{"formula": "CaGe(PO4)2", "sg": "C2/c", "case": "at 300 K", "xc": "DFT-r2SCAN", "lattice thermal conductivity (a) [W/(m K)]": 2.7, "lattice thermal conductivity (b) [W/(m K)]": 5.9, "lattice thermal conductivity (c) [W/(m K)]": 3.8}
{"formula": "GaBiTeO6", "sg": "P312, #149", "xc": "DFT-r2SCAN", "static permittivity": 24}
{"formula": "Ti2V4O9", "sg": "P-3c1", "case": "at 600 K", "xc": "r2SCAN+U", "frequency below which heat is carried in 100 nm grains (50%) [cm-1]": 111, "frequency below which heat is carried in 100 nm grains (90%) [cm-1]": 262}
{"formula": "Cs2NiF6 (cesium hexafluoronickelate(IV))", "sg": "Fm-3m, #225", "case": "holes", "xc": "r2SCAN+U with spin–orbit coupling", "remark": "The holes are so heavy that they may hop rather than move in bands, which the calculation assumes", "Seebeck coefficient at 300 K (doping 1e+18 per cm³) [μV/K]": 765, "Seebeck coefficient at 300 K (doping 1e+19 per cm³) [μV/K]": 567, "Seebeck coefficient at 300 K (doping 1e+20 per cm³) [μV/K]": 371, "Seebeck coefficient at 300 K (doping 1e+21 per cm³) [μV/K]": 187}